Zr2Ta3Ge4 in P21/c was studied in r2SCAN, where its incompressibility equals 174 GPa.
Within r2SCAN+rVV10, Al$_2$TeSe$_4$(121) surface in I4/m is found to have a surface energy γ of 0.45 J m-2.
Sr$_{16}$TiSn$_{15}$O$_{48}$ in I4/m was studied in HSE06, where its cell volume per atom equals 13.1 Å³ per atom.
Within r2SCAN, Co$_4$Ga$_3$Ge in R3 is found to have a maximum on-site magnetic moment of 0.98 μ_B, a magnetic polarization J of 0.38 T, an abs(P(E$_F$)) of 72 % and an energy by which FM order is favored over the best competing order of 14 meV per magnetic atom.